At the r²SCAN level, an O atom (bonded to 2 In and 2 Zn; 3.82 Å from the defect) at an O vacancy with one H 4.0 Å away (charge -1; as H on metal; the missing O was bonded to 4 Zn; the metals nearest to the vacant site are In at 1.9 Å, Zn at 2.0 Å, Zn at 2.0 Å, Zn at 2.0 Å and In at 3.2 Å) in amorphous In-Zn-O with In:Zn = 1:5 (remark: not checked against measurements; a learned potential made the glass; it may ionize in a larger cell; metals trap two of the electrons, and in HSE06 such forms are almost never as stable as charge +1; without the cell's charged background, about 0.2 eV higher per unit of positive charge; with the core hole its sign may differ) shows an O 1s BE shift (initial state only) vs. mean O BE of the defect-free film of -0.40 eV and an O 1s binding energy shift in the initial-state approximation, relative to the same atom without the defect of -0.34 eV. According to HSE06-D3(BJ)//r2SCAN+rVV10, the etch step *AlF2 + *N + HF(g) + H2O(g) → *AlF2-F + *N-H + H2O(g) (HF splitting its H-F bond over AlF2 and N, with H2O as the proton's relay) on AlN(0001) bearing 0.75 F per topmost Al (simulation box with 1.00 nm² in-plane area) (remark: not checked against measurements; other bonds change too; the polar slab has an unscreened field; the product isn't quite the equation's) has an energy of the separated products relative to the separated reactants of -0.23 eV, a final-state energy relative to the separated reactants (products still adsorbed) of -2.58 eV and a desorption energy E_des of the volatile product of 2.35 eV. At the HSE06 level, a pair made of a F-for-O substitution and a N-for-O substitution (FO–NO) in monoclinic zirconia [P2_1/c] (charge -1, spin 1/2, on the O site with 4 Zr at a mean 2.21 Å and the O site with 3 Zr at a mean 2.09 Å, about C1 symmetry, nucleus: N with 4 Zr at 2.11 to 2.22 Å, part of the defect, 4.58 Å from the atom with the most spin) shows a principal component of A(¹⁴N) with the smallest absolute value of 0.03 MHz, a principal component of A(¹⁴N) with the second-largest magnitude of 0.09 MHz, a ¹⁴N HFC tensor principal value of greatest magnitude of 0.25 MHz and a core polarisation term of the ¹⁴N isotropic HFCC of -0.02 MHz. According to r2SCAN-D4//ωB97X-D3(BJ), the gas-phase dissociation Hf(GeH3)(NMe2)3 → Hf(GeH3)(NMe2)2 + NMe2 (remark: not checked against measurements) has a BDE at 0 K of 4.14 eV. At the r2SCAN-D4/SMD//B3LYP-D4 level, the aqueous cleavage of the Si-O bond of Si(CH3)(OH)2-OSiH3 (a cluster model of a low-k organosilicate) by water (helped by acetic acid) (3 additional explicit water molecules, 1 M etchant, associative pathway, not the lowest path found) (remark: this method missed its lab check) shows a Gibbs free energy barrier at 25 °C (largest rise from the reactants or any preceding minimum) of 82.7 kJ/mol. According to r2SCAN-D4/SMD//B3LYP-D4, H2O2-induced Si–Ge bond oxidation with F⁻ participation in aqueous medium for a cluster mimicking SiGe (Si(GeH3)3-GeH3) (microsolvated by 3 additional waters, 1 M etchant with its components preassociated, oxidation via a stepwise route) (remark: this method missed its lab check; ωB97M-V's barriers for Ge and SiGe are far above those from measured etch rates) has a Gibbs free energy barrier at 25 °C (largest rise from the reactants or any preceding minimum) of 78.9 kJ/mol and a per-bond log10 TST rate (rate in s⁻¹) for 1 M preassociated etchant at T = 25 °C of -1.0. At the r2SCAN on HSE06 geometries level, a pair made of a Si-on-Hf antisite and the H interstitial (Si_Hf–H_i) in hafnon (hafnium silicate) (charge 0, spin 1/2, about C1 symmetry, nucleus: H with 1 O at 0.98 Å, part of the defect, 2.31 Å from the atom with the most spin) (remark: this charge is never the stable one) shows an isotropic hyperfine constant a of the ¹H nucleus of -8.69 MHz, an electron–nuclear dipolar coupling A_dip of ¹H (A∥ = A_iso + 2A_dip) of 12.8 MHz and a spin-up minus spin-down electron count in the atom's Voronoi cell of 0.098 electrons. At the r2SCAN molecular dynamics level, one impact of a neutral 50 eV Ar atom on bare Mo(110) (incident along the normal, on a line that passes 0.87 Å from Mo at the top and 0.84 Å from Mo 2.1 Å below the top, slab at 0 K, depths below the host's highest atom, negative above it) (remark: one trajectory, not a mean) shows a kinetic energy of the projectile at t = 24.2 fs of 17.70 eV, a kinetic energy of the projectile at t = 30.9 fs of 16.60 eV, a kinetic energy of the projectile at t = 55.4 fs of 6.97 eV, a kinetic energy of the projectile at t = 66.4 fs of 7.68 eV, a kinetic energy of the projectile at t = 77 fs of 7.88 eV and a kinetic energy of the projectile at t = 98 fs of 7.92 eV. At the HSE06 on r2SCAN geometries level, F-43m BP with [S_P] = 1.3×10²¹ cm⁻³ (3.12% of P sites) (neutral dopants in a periodic supercell, undoped r2SCAN lattice parameters, without SOC) (remark: not checked against measurements) shows an electron Fermi energy (E_F − E_c) from the unperturbed host band structure at the same carrier concentration of 0.310 eV and a density of states at E_F with the host bands unperturbed and E_F shifted to give the same electron concentration of 6.9e+21 per eV per cm³. According to rev-vdW-DF2, an ordered monolayer of the carboxylic acid C9H18O2 (R-COOH → RCOO* + ½ H2, R = octyl) on bare θ-TaN(0001), ending in Ta (4.48 molecules per nm², 1 per cell) (remark: not checked against measurements) has a work function of the bare surface of 5.31 eV. At the r2SCAN+rVV10 level, Li on As's site in alpha-As2Te3 [C2/m] (on the 4i site with 3 Te neighbours at a mean 2.67 Å) shows a closest lithium–tellurium distance, charge state 0 of 2.87 Å, a distance of the Li atom from the lattice site, charge 0 of 0.67 Å, a closest lithium–tellurium distance, charge state -2 of 2.69 Å and a distance of the Li atom from the lattice site, charge -2 of 0.31 Å. According to r²SCAN, a Zn atom (bonded to 4 O at 1.96 to 2.00 Å) in amorphous In-Zn oxide (In:Zn = 1:2) (defect-free, quenched sample 4) (remark: such values missed their lab check; a learned potential made the glass) has a ⁶⁷Zn quadrupole coupling C_Q (eQV_zz/h) of 19.8 MHz and an asymmetry parameter η of the electric field gradient tensor of 0.50.